DFT results

With HSE06 on r2SCAN geometries, we obtain for an In atom (neighbours O at 2.06, 2.07, 2.09 and 2.09 Å; nearest metal In at 3.40 Å; 3.56 Å from the defect) at an O vacancy holding one H (charge 0; as H on metal; the missing O was bonded to 2 In, 1 Ga and 1 Zn; nearest metals In at 2.1 Å, Zn at 2.2 Å, In at 2.3 Å, Ga at 3.2 Å and Ga at 3.4 Å) in non-crystalline InGaZnO4 formed by cooling at 270 kelvin per picosecond (remark: not checked against measurements; a learned potential made the glass; it may ionize in a larger cell; this method's Ga and In couplings were 30 to 70% too small in two measured radicals; the isotropic part lacks core polarization; this form is never the stable one in HSE06) a ¹¹⁵In isotropic hyperfine coupling constant of 81.0 MHz, a smallest-magnitude principal value of the ¹¹⁵In hyperfine tensor of 80.0 MHz, an A_mid(¹¹⁵In) (hyperfine principal value of intermediate magnitude) of 80.0 MHz and a ¹¹⁵In A-tensor principal value (largest by absolute value) of 84.0 MHz. With LAK on r2SCAN geometries, we obtain for an In atom (neighbours O at 2.06, 2.17, 2.25 and 2.25 Å; nearest metal Zn at 2.94 Å; 3.85 Å from the defect) with the most spin in its sphere at an O vacancy with one H 6.0 Å away (charge 0; as H on metal; the missing O was bonded to 1 In and 2 Ga; the metals nearest to the vacant site are In at 2.0 Å, Zn at 2.2 Å, Ga at 2.5 Å, Ga at 3.0 Å and In at 3.1 Å) in amorphous In-Ga-Zn oxide (In:Ga:Zn = 2:3:1) (remark: not checked against measurements; a learned potential made the glass; the isotropic part lacks core polarization; this form is never the stable one in HSE06) a ¹¹⁵In isotropic hyperfine coupling constant of 4414 MHz, a smallest-magnitude principal value of the ¹¹⁵In hyperfine tensor of 4316 MHz, an A_mid(¹¹⁵In) (hyperfine principal value of intermediate magnitude) of 4316 MHz and a ¹¹⁵In A-tensor principal value (largest by absolute value) of 4609 MHz. With HSE06 on r2SCAN geometries, we obtain for an In atom (neighbours O at 2.08, 2.10, 2.13 and 2.23 Å; H at 1.89 Å; nearest metal In at 3.15 Å; 1.89 Å from the defect) at an O vacancy holding one H (charge 0; as H on metal; the missing O was bonded to 2 In and 1 Ga; nearest metals Ga at 2.0 Å, In at 2.0 Å, In at 2.1 Å, In at 3.7 Å and Ga at 3.7 Å) in amorphous In-Ga-O with In:Ga = 1:1 (remark: not checked against measurements; a learned potential made the glass; it may ionize in a larger cell; this method's Ga and In couplings were 30 to 70% too small in two measured radicals; the isotropic part lacks core polarization; this form is never the stable one in HSE06) a ¹¹⁵In isotropic hyperfine coupling constant of -85.0 MHz, a smallest-magnitude principal value of the ¹¹⁵In hyperfine tensor of -53.0 MHz, an A_mid(¹¹⁵In) (hyperfine principal value of intermediate magnitude) of -99.0 MHz and a ¹¹⁵In A-tensor principal value (largest by absolute value) of -103 MHz. Calculations on an In atom (neighbours O at 2.13, 2.16, 2.20, 2.21, 2.21 and 2.25 Å; nearest metal Zn at 3.03 Å; 6.15 Å from the defect) at an O vacancy holding one H (charge 0; as H on metal; the missing O was bonded to 1 In and 2 Ga; nearest metals Ga at 1.7 Å, Ga at 2.1 Å, In at 3.0 Å, Ga at 3.2 Å and Ga at 3.3 Å) in amorphous indium gallium zinc oxide with an atomic ratio of In:Ga:Zn = 1:4:1 with DFT (r2SCAN) (remark: not checked against measurements; a learned potential made the glass; it may ionize in a larger cell; this method's Ga and In couplings were 30 to 70% too small in two measured radicals; the isotropic part lacks core polarization; this form is never the stable one in HSE06) yield a ¹¹⁵In isotropic hyperfine coupling constant of 123 MHz, a smallest-magnitude principal value of the ¹¹⁵In hyperfine tensor of 121 MHz, an A_mid(¹¹⁵In) (hyperfine principal value of intermediate magnitude) of 122 MHz and a ¹¹⁵In A-tensor principal value (largest by absolute value) of 125 MHz.